Computed values

compound	space group	functional	remark	E_mix (ref. Cu2GeS3 and Ag2GeS3, both Cc) [meV per atom]
AgCuGeS3	P1	TPSSh	doubtful: it includes the strain energy of another functional's geometry	8.947